First-principles data

Calculations on a P-on-O substitution ($\mathrm{P_{O}}$) in monoclinic HfO$_{2}$ (on the O site with 4 Hf neighbours at a mean 2.20 Å, net spin 0 μB at charge +5 and 1 μB at charge +4, in a metastable form at charge +5) with HISS (remark: it has rearranged away from the named sites; one charge is never the lowest (negative U); an unsure charge correction; such values missed their lab check) yield a Franck–Condon shift d$_{FC}$ in charge state +5, from the geometry of charge state +4 of 2.38 eV and a Franck–Condon shift d$_{FC}$ in charge state +4, from the geometry of charge state +5 of 2.54 eV.